Formula	System	Theory	Remark	Result
interstitial H near the Al2O3/GaN(0001) interface	3.7 Å into the amorphous Al2O3 from interface 1, the Ga face, (0001), of GaN against Al2O3, bonded to 1 O at charge +1, bonded to 1 Al at charge -1	hybrid DFT (HSE06)	one site in one model; a metastable level; this method missed its lab check	transition level above valence band of GaN (0/-1) 1.02 eV; transition level below conduction band of GaN (0/-1) 2.19 eV; transition level above valence band of amorphous Al2O3 (0/-1) 1.83 eV; transition level below conduction band of amorphous Al2O3 (0/-1) 3.61 eV
near-interfacial nitrogen vacancy in the SiO2/GaN(1-100) system	6.2 Å into the GaN from interface 2, at a site bonded to 4 Ga	TASK	one site in one model; the same calculation in HSE06 missed its lab check	transition level above valence band of GaN (+1/0) 2.59 eV; transition level above valence band of GaN (0/-1) 2.71 eV
interstitial H near the interface of Si3N4 on the polar faces of GaN	5.4 Å into the GaN from interface 2, the N face, (000-1), of GaN against Si3N4, bonded to 1 Ga + 1 N at charge +1, bonded to 3 Ga at charge -1	hybrid DFT (HSE06)	one site in one model; one charge is only metastable; the H stays a proton, with its electrons on the stack's own atoms; this method missed its lab check	transition level above valence band of GaN (+1/0) 3.58 eV; transition level below conduction band of GaN (+1/0) -0.37 eV; transition level above valence band of amorphous Si3N4 (+1/0) 3.33 eV; transition level below conduction band of amorphous Si3N4 (+1/0) 1.11 eV
N vacancy with added F near the interface of pseudomorphic Al0.25Ga0.75N on GaN(0001)	1.6 Å into the GaN from interface 1, the Ga face, (0001), of GaN against Al0.25Ga0.75N	DFT (r2SCAN)	one site in one model; a metastable level in HSE06; the same calculation in HSE06 missed its lab check	transition level above valence band of GaN (+2/+1) 2.29 eV; transition level above valence band of GaN (+1/0) 1.88 eV